Calculated properties

Q: What does RPBE give for interstitial F at the asymmetric 52.2° grain boundary (3 -4 0)/(2 -11 10) (Σ75) in bcc Mo (site ranked 117 of 129 from the most stable by a learned potential, 0.67 solute atoms per nm²) (remark: not checked against measurements)?
A: The segregation energy relative to the most stable bulk Mo site (negative = bound) is -0.08 eV.

Q: What does DFT-PBEsol give for H diffusion along the coincidence interface of Mo(110) with TiN(001) (12:10 coincidence cell, rotation angle 26.2°, TiN strained by -1.9% and -4.1%) (remark: the same calculation in r2SCAN missed its lab check; an idealized interface)?
A: The segregation energy relative to the most stable site in bulk Mo (negative = favourable) is -1.02 eV.